Calculated properties

When FeGe [Pnma] is calculated with r²SCAN, the magnetic moment at the Fe site is 2.28 Bohr magnetons and the magnetic moment at the Ge site is -0.11 Bohr magnetons. As measured, FeGe (hexagonal, P6/mmm) has an ordered moment of 1.67 μB (for Fe, 4.2 K).
We ran r2SCAN+U shifted to the HSE06 gap on MoInCa2O6 [P2_1/c] and found that its calculated excess of the optical onset over the energy gap is 0.10 eV, its absorption threshold for vertical transitions at α = 10 μm⁻¹ is 3.97 eV, its linear absorption coefficient (direct transitions, 589 nm) is 2.2 per μm and its ideal solar cell efficiency η (thickness L = 0.5 μm, direct absorption) is 13.1 %.
We ran r2SCAN+rVV10 on MnBa2Se3 [Cmcm] (remark: elastically unstable) and found that its single-crystal elastic constant C44 is -2.3 GPa, its single-crystal elastic constant C55 is 23.7 GPa and its single-crystal elastic constant C66 is 26.2 GPa.
When Al2Mn [C2/c] is calculated with r²SCAN, the average volume per atom is 14.1 Å³/atom.